cation–anion codoped Pca2₁ ZrO₂ (Nb on 12.5% of cation sites, N on 6.25% of anion sites), σ = 0, Zr₂₈Nb₄O₆₀N₄ SQS (one configuration), monodomain, direction 1 = longest axis, direction 3 = +P defined from the fluorite structure by r²SCAN+rVV10 -> clamped-ion piezoelectric constant e33 0.66 C/m², internal-strain part of the piezoelectric constant e33 -2.20 C/m², clamped-ion elastic constant C33 433 GPa
GaN (wurtzite), Zn content 8.33% and Hf content 8.33% of cation sites, 0 GPa, Ga₄₀Zn₄Hf₄N₄₈ quasirandom supercell, single configuration, one polar domain by r²SCAN+rVV10 -> clamped-ion piezoelectric constant e33 -0.90 C/m², internal-strain part of the piezoelectric constant e33 2.09 C/m², clamped-ion elastic constant C33 431 GPa
AlN (wurtzite), Ca content 16.7% and Hf content 16.7% of cation sites, (0001) film, equibiaxial strain +1%, one SQS realization (Al₃₂Ca₈Hf₈N₄₈), single polarization domain by r²SCAN+rVV10 -> clamped-ion piezoelectric constant e33 -0.45 C/m², internal-strain part of the piezoelectric constant e33 2.42 C/m², clamped-ion elastic constant C33 362 GPa
ferroelectric orthorhombic phase of HfO₂ with 6.25% Ce on cation sites, the dopants filling neighbouring cation layers perpendicular to [010] one after another, at zero stress, Hf₃₀Ce₂O₆₄ supercell without domain walls, tensor axes: 1 long axis, 3 along P (P = 0 in fluorite) by r²SCAN+rVV10 -> clamped-ion piezoelectric constant e33 0.63 C/m², internal-strain part of the piezoelectric constant e33 -2.20 C/m², clamped-ion elastic constant C33 444 GPa